Simulation summary

When ZrCl3 in C2/m is calculated with r2SCAN+rVV10, the shortest Zr–Cl distance is 2.49 Å.

We ran r²SCAN on Ti$_3$Rh$_3$Ga$_2$ in R3m and found that its mean atomic volume is 14.5 Å3/atom.

We ran r2SCAN+U on AgCu$_2$TeO$_6$ in C2/c and found that its ΔE$_f$ is -0.74 eV/atom.

We ran r²SCAN on Nb$_3$C$_2$P in P6$_3$/mmc and found that its DOS at E$_F$ is 0.50 per eV per atom.

We ran r²SCAN on Ta$_4$CoB in P4/mcc and found that its ħω_p (intraband, unscreened) is 2.83 eV, its smallest principal value of unscreened ħω_p is 2.61 eV, its energy of the lowest plasmon mode is 21.51 eV, its plasmonic FOM (−Re ε/Im ε) at 633 nm is 0.03, its solar absorptance at zero transmittance is 40 % and its daylight transmittance of a 10 nm film is 19 %.

We ran r²SCAN on Ba$_2$SrRuO$_6$ in I4/m and found that its density ρ is 5.99 g/cm^3.

We ran r2SCAN+U shifted to the HSE06 gap on TlUF5 in P21/c and found that its static refractive index n(0) is 1.70, its electronic part of the relative permittivity (ε$_{el}$) is 2.90, its real part of the complex refractive index at 589 nm is 1.72, its optical anisotropy Δn in the long-wavelength limit is 0.033, its birefringence (λ = 589 nm) is 0.033 and its Abbe coefficient is 46.

When HfNi$_5$Sb in P4/mmm is calculated with r²SCAN, the 5d-projected local density of states at the Fermi level per eV per hafnium atom is 0.23, the 3d-projected local density of states at the Fermi level per eV per nickel atom is 0.43, the 5s-projected local density of states at the Fermi level per eV per antimony atom is 0.091 and the 5p-projected local density of states at the Fermi level per eV per antimony atom is 0.34.

When Ir$_2$B in P6$_3$/mmc is calculated with r²SCAN, the Im ε$_{inter}$ at ħω = 0.5 eV is 41, the Im ε$_{inter}$ at ħω = 0.75 eV is 21, the Im ε$_{inter}$ at ħω = 1 eV is 26, the Im ε$_{inter}$ at ħω = 1.25 eV is 25, the Im ε$_{inter}$ at ħω = 1.5 eV is 21 and the Im ε$_{inter}$ at ħω = 2 eV is 23.

When KSiF$_6$ in R-3m is calculated with r²SCAN, the shortest Si–F distance is 1.68 Å and the shortest K–F distance is 2.79 Å.

When V$_5$MoAl$_2$ in P-4m2 is calculated with r²SCAN, the ΔE$_f$ is -0.20 eV/atom.

We ran r²SCAN on NaAgF6 in R-3 and found that its energy above hull (E$_{hull}$) is 0.0 meV atom⁻¹, its cohesion energy is 2.59 eV/atom and its density ρ is 3.67 g/cm^3.

We ran r2SCAN+rVV10 on KGeSe$_3$ in P-1 and found that its energy above hull (E$_{hull}$) is 18 meV atom⁻¹, its cohesion energy is 3.31 eV/atom and its density ρ is 4.01 g/cm^3.

When Na2Ca(CO3)2 in R-3 is calculated with r²SCAN, the calculated smallest direct gap is 5.62 eV.

When Ca$_2$AlTaO$_6$ in I4/m is calculated with r²SCAN, the atomization energy per atom with SOC is 6.58 eV/atom.

We ran r²SCAN on BaBeSiO$_4$ in Cm and found that its elastic tensor component C$_{46}$ is -18.8 GPa.